* NH2-terminated α-cristobalite SiO2(101) (4.9 NH2/nm²), band of the torsion of CH3 bonded to N (one mode per cell) at the reacting site after the step N-H* + Hf(NEtMe)4 → N-Hf(NEtMe)3* + HNEtMe, 1.6 nm² cell: r2SCAN+rVV10 (remark: such values missed their lab check in r2SCAN+rVV10; one of several forms of this termination; the product may have lower forms) harmonic frequency ω 304 cm-1, harmonic band position after H → D exchange 251 cm-1
* Si, O–Pt defect pair (O_{i}–Pt_{Si}), charge -1, Cs symmetry, local vibrational mode: the 2nd highest of 2, mostly of atoms other than the defect's O: PBEsol at r2SCAN's lattice harmonic wavenumber for a supercell of 64 lattice sites with single-k-point sampling 567 cm-1
* 4H-SiC, H–Cl defect pair (H_{i}–Cl_{C}), 4H polytype, charge +2, Cs symmetry, local vibrational mode: the 2nd highest of 3, a bend or wag of H across its bond to Si: RPBE at r2SCAN's lattice (remark: the structure may be metastable in r2SCAN) harmonic frequency ω 1374 cm-1
* hydroxylated m-HfO2(001) surface at a bridging OH coverage of 7.6 nm⁻², band of the symmetric Si-C stretch of CH3 bonded to Si (one mode per cell) at the reacting site after the step O-H* + SiMe3(NMe2) → O-SiMe3* + HNMe2, 1.1 nm² cell: r2SCAN+rVV10 (remark: such values missed their lab check in r2SCAN+rVV10; the product may have lower forms) harmonic frequency ω 622 cm-1, harmonic band position after H → D exchange 549 cm-1
* ZrHfO4 [No. 7], H–Al defect pair (H_{i}–Al_{Zr}), polar orthorhombic phase, Hf and Zr in alternate (001) planes, charge 0, C1 symmetry, local vibrational mode: the highest of 2 found about its light atoms, mainly a stretch of O-H: PBEsol at r2SCAN's lattice (remark: further local modes may be missing; rough, as the stretch pulls hard on its neighbours) harmonic frequency ω 3243 cm-1
* pristine Ge(100) in the p(2×2) asymmetric-dimer structure, band of the Hf-Cl stretch of Cl bonded to Ge and Hf (one mode per cell) at the reacting site after the step HfCl4 → HfCl3* + Cl*, 1.3 nm² cell: r2SCAN+rVV10 (remark: the product may have lower forms) harmonic frequency ω 304 cm-1
* β-Si3N4(0001) covered with NH2 (6.0 nm⁻²) and NH (6.0 nm⁻²), band of the C-H stretch of CH3 bonded to N (mixed with the symmetric C-H stretch of CH3 bonded to N; the 3rd highest in wavenumber of 3 such; 2 modes per cell) at the reacting site after the step N-H* + Hf(NMe2)4 → N-Hf(NMe2)3* + HNMe2, 1.5 nm² cell: r2SCAN+rVV10 (remark: such values missed their lab check in r2SCAN+rVV10; the product may have lower forms) intensity-weighted band centre (harmonic) 2892 cm-1, ν_anh (Morse estimate) 2762 cm-1, harmonic band position after H → D exchange 2085 cm-1
* α-Al2O3, O–C defect pair (O_{i}–C_{Al}), charge +1, C1 symmetry, local vibrational mode: the 3rd highest of 4: HSE06 at r2SCAN's lattice (remark: its lab check passed, but had no case like this) harmonic frequency ω 1121 cm-1